[LDA+SOC] Mn4 Sc1 Ti1 (space group F4̄3m): calculated band gap = 0.00 eV
[r2SCAN] Cs2Na2OI2 (space group I4/mmm) (remark: doubtful): hole mass (harmonic mean over directions) = 2.397 m_e
[HSE06] Fe3Al (space group Fm-3m): volume = 12.8 Å³ per atom
[vdW-DF3-opt2] NaCd2AlS4 (space group I-42m): hole mass (harmonic mean over directions) = 0.798 m_e, shear modulus (Hill average) = 14.44 GPa, Young's modulus (Hill average) = 39.44 GPa, elastic constant C11 = 73.61 GPa, elastic constant C12 = 44.58 GPa
[HSE06] Li6OSI2 (space group Fm-3m): volume = 16.9 Å³ per atom
[HSEsol] Bi1 Sc1 Zr1 (space group P4/nmm): calculated band gap = 0.00 eV
[r2SCAN] PbZnTe2 (space group P-4m2): calculated smallest direct gap = 1.179 eV
[evGW0@r²SCAN] Al2 B1 N3 (space group Cmc2₁): calculated smallest direct gap = 6.564 eV
[AK13] CsAgO2 (space group C2/c), on the lattice of RbAgO2: calculated smallest direct gap = 1.772 eV
[PET-OMat-S+D3(BJ) (machine-learned potential)] BiSbSe3 (space group Pmn21): energy of formation = -0.32 eV per atom
[r2SCAN] Be1 Mg2 Te4 Zn1 (space group P4̄2m): hole mass (harmonic mean over directions) = 0.385 m_e, highest zone-centre vibration of the computed cell = 396.8 cm⁻¹, energy of mixing from BeZn3Te4 and BeMg3Te4 in the P-43m structure = 11.88 meV/atom
[GW (G0W0@HSE06)] spinel CdAl2O4 (space group Fd-3m), +1.5% shear strain between [110] and [001]: calculated smallest direct gap = 5.275 eV
[PBEsol] In2Ga3P3Se3 (space group Pmm2): transverse speed of sound in a polycrystal = 2.368 km/s, elastic Debye temperature = 272.5 K
[PET-OMat-S (machine-learned potential)] NiIn2 (space group P4/mmm): lowest optical phonon at the zone centre (negative if imaginary) = 67.17 cm⁻¹
[PET-OMat-S+D3(BJ) (machine-learned potential)] H3SBr (space group R3m), -3% uniaxial strain along [1-100] (remark: without LO-TO splitting): top optical phonon = 2096 cm⁻¹
[HSE06] B1 Ga3 P3 Sb1 (space group Amm2): longitudinal speed of sound in a polycrystal = 6.136 km/s, transverse speed of sound in a polycrystal = 3.685 km/s, elastic Debye temperature = 448.7 K